We ran r²SCAN on FeTeSe (space group Pmn2₁, orthorhombic) and found that its field gradient Vzz (Fe) is 9.98 ×10²¹ V/m², its field gradient's asymmetry (Fe) is 0.94, its field gradient Vzz (Te) is 58.2 ×10²¹ V/m², its field gradient's asymmetry (Te) is 0.06, its field gradient Vzz (Se) is 31.0 ×10²¹ V/m² and its field gradient's asymmetry (Se) is 0.18.
When ganomalite (Ca₅Pb₉MnSi₉O₃₃) is calculated with r2SCAN+U shifted to the HSE06 gap, the refractive index at long wavelengths is 1.89, the electronic permittivity is 3.55, the refractive index at 589 nm is 1.93, the birefringence at long wavelengths is 0.009, the birefringence at 589 nm is 0.011 and the Abbe number is 30. When it is measured, the refractive index is 1.945 (ganomalite, at 589 nm, along c).
When Rb₃NaCo₂Cl₈ (space group P3̄m1, trigonal) is calculated with r2SCAN+U+rVV10, the nearest neighbours (Co–Cl) is 2.22 Å, the nearest neighbours (Na–Cl) is 2.68 Å and the nearest neighbours (Rb–Cl) is 3.10 Å.
We ran r²SCAN on Pd₁₃Zn₃ (space group Amm2, orthorhombic) and found that its states at the Fermi level per eV per atom of its element (Pd 4d) is 1.04 and its states at the Fermi level per eV per atom of its element (Zn 3d) is 0.007.
When BaHfS3 (space group Pm-3m) is calculated with r2SCAN+rVV10 shifted to the HSE06 gap, the refractive index at long wavelengths is 2.75, the electronic permittivity is 7.56, the refractive index at 589 nm is 3.29, the onset of direct absorption at 1 per μm is 1.89 eV, the computed onset above band gap is 0.45 eV and the onset of direct absorption at 10 per μm is 2.35 eV.
When LaYIn₂Se₄ (space group P2/m, monoclinic) is calculated with r2SCAN+rVV10, the electron density of states mass is 0.93 m_e, the effective density of conduction states at 300 K is 2.2e+19 per cm³, the distance to the next conduction band is 0.17 eV, the hole mass is 0.28 m_e, the hole density of states mass is 0.29 m_e and the effective density of valence states at 300 K is 4e+18 per cm³.
When Y₅GeAs₄ (space group I4/m, tetragonal) is calculated with r²SCAN, the mean Bader basin volume (Y) is 15.8 Å³, the mean Bader basin volume (Ge) is 34.3 Å³ and the mean Bader basin volume (As) is 33.7 Å³.
We ran r²SCAN on magnesite (MgCO3) (space group R-3c) and found that its mean Bader charge (Mg) is 1.78 e, its mean Bader charge (C) is 2.39 e and its mean Bader charge (O) is -1.39 e.
We ran r2SCAN+rVV10 on BiCdO₂Br (space group P2₁/m, monoclinic) and found that its distance to the next valence band is 0.42 eV.
We ran r2SCAN+rVV10 on Bi(AsF₆)F₂ (space group P2₁/m, monoclinic) and found that its mean Bader charge (Bi) is 2.31 e, its mean Bader charge (As) is 3.27 e and its mean Bader charge (F) is -0.70 e.
We ran r2SCAN+rVV10 on magnesium thioindate (space group P1̄, triclinic) and found that its elastic constant (C24) is 0.0 GPa, its elastic constant (C25) is -3.4 GPa, its elastic constant (C26) is -0.3 GPa, its elastic constant (C34) is -0.1 GPa, its elastic constant (C35) is 0.0 GPa and its elastic constant (C36) is -0.1 GPa.
We ran r²SCAN on Cs3AgSi4 (space group Pmmn) and found that its field gradient Vzz (Ag) is -20.2 ×10²¹ V/m² and its field gradient's asymmetry (Ag) is 0.08.